Calculated properties

Crystal; Symmetry; System; Functional; Remark; Result
Fe2CoNi intermetallic; P4/mmm; (110) surface plane, t_film = 6.1 Å; BLYP; doubtful: the cells may differ in a second way, such as a distortion that only some of them made, so their differences needn't come from the stated change; "DOS near E_F (about ±0.2 eV) 0.936 states/eV per atom; spin polarization around the Fermi energy -71.07 %"
MoSi2-type Hf2Cu; I4/mmm; (001) surface, 22.0 Å film; GGA-PBEsol; -; DOS near E_F (about ±0.2 eV) 1.107 states/eV per atom
PtNiS2 (platinum nickel sulfide); R3m; isolated sheet, 2 layers thick; DFT-LDA; -; DOS near E_F (about ±0.2 eV) 0.547 states/eV per atom
NbMoSe4 (niobium molybdenum selenide); Cm; -; rev-vdW-DF2; -; DOS near E_F (about ±0.2 eV) 0.620 states/eV per atom